{"compound": "As substituting for Si at the metastable form of the coincidence interface of Si-terminated NiSi2(111) with O-terminated α-quartz SiO2(0001)", "system": "solute occupying an Si site 0.7 Å from the interface plane, one per 0.88 nm², surface cells matched 7:4, rotated by 19.1°, SiO₂ strained 2.4% and 2.4%", "method": "DFT (r2SCAN)", "remark": "not checked against measurements; an idealized interface, with no sites tried inside the SiO2; the partner has distorted; the clean interface may be only metastable", "segregation energy E_seg (zero: solute substituting in bulk NiSi₂, negative: bound) [eV]": -1.05}